Simulation summary

According to DFT-LDA, Nb₂CN (Cmc2₁, orthorhombic) has a volume of 11 Å³/atom.
According to DFT (PBEsol), Sc₃InN₄ (Pm3̄m, cubic) (at 7.5 GPa) has a volume of 11 Å³/atom.
According to r2SCAN meta-GGA, FeMn₃Al₂ (P4/mmm, tetragonal) has a volume of 13 Å³/atom.
At the r2SCAN+rVV10 level, GaSiTe3 (C2/m) shows a volume of 29 Å³/atom.
According to r2SCAN+D3(BJ), Au₂Ag₈InSb (C2/m, monoclinic) has a volume of 18 Å³/atom.
At the MACE-MPA-0 (machine-learned potential) level, ScSbSe (P4/nmm, tetragonal) (under uniaxial strain of +3% in the [001] direction) shows a volume of 25 Å³/atom.
At the HSE03 level, Hf₂MoIn (Cmmm, orthorhombic) shows a volume of 20 Å³/atom.
According to HSE06 hybrid DFT, BaZrS3 (C2/m) has a volume of 26 Å³/atom.
At the PBEsol0 level, LiAuH₂ (R3̄m, rhombohedral) (under uniaxial strain of -3% in the [112̄0] direction) shows a volume of 10 Å³/atom.
At the r2SCAN+SOC level, WAl₃ (P4/mmm, tetragonal) shows a volume of 16 Å³/atom.
At the r2SCAN meta-GGA level, Cs2GeF2Cl4 (I4/mmm) (+1% biaxial strain in the (001) plane) shows a volume of 29 Å³/atom.
At the r2SCAN meta-GGA level, BaSrPb4Te6 (C2/m) (-3.6% uniaxial strain along [010]) shows a volume of 37 Å³/atom.
At the optB88-vdW level, CdGa₄Bi₄Te (R3m, rhombohedral) shows a volume of 35 Å³/atom.
According to r2SCAN meta-GGA, LaPtGe₃ (I4mm, tetragonal) (under uniaxial strain of +1.5% in the [001] direction) has a volume of 20 Å³/atom.
At the HSE06 hybrid DFT level, LaRh2Si2N (I4/mmm) (+3% biaxial strain in the (100) plane) shows a volume of 16 Å³/atom.
According to PET-OMAD-S (machine-learned potential), Ba₃P₂ (P3̄m1, trigonal) has a volume of 34 Å³/atom.